[r²SCAN+rVV10 on rescaled rev-vdW-DF2 geometries] Si-terminated C54 TiSi2(111) slab with As substituted at one Si site 3.1 Å below the surface, a < b < c setting (remark: the same calculation in rev-vdW-DF2 missed its lab check on pure metals; the clean surface is partly reconstructed): ΔE_sub (As from AsH3(g) − 3/2 H2(g), Si to Si(s)) = -0.52 eV, segregation energy ΔE_seg referenced to a like site 4.4 Å beneath the surface (negative values favour this site) = 0.05 eV
[r²SCAN+rVV10 on rescaled rev-vdW-DF2 geometries] Si-terminated TaSi2(10-12) slab with Zn substituted at one Si site 1.9 Å below the surface (remark: the same calculation in rev-vdW-DF2 missed its lab check on pure metals): formation energy of substitutional Zn on the Si site (referenced to the elemental solids) = 1.33 eV, segregation energy ΔE_seg referenced to a like site 4.2 Å beneath the surface (negative values favour this site) = 0.31 eV
[rev-vdW-DF2] Ta in place of one Mo atom 4.4 Å below the Mo(110) surface (remark: this method missed its lab check on pure metals): formation energy of substitutional Ta on the Mo site (referenced to the elemental solids) = -0.53 eV
[BEEF-vdW on rescaled rev-vdW-DF2 geometries] As_Ir in IrAl(110) (Al/Ir-terminated, site depth 4.4 Å) (remark: the same calculation in rev-vdW-DF2 missed its lab check on pure metals): ΔE_sub (As from AsH3(g) − 3/2 H2(g), Ir to Ir(s)) = 2.90 eV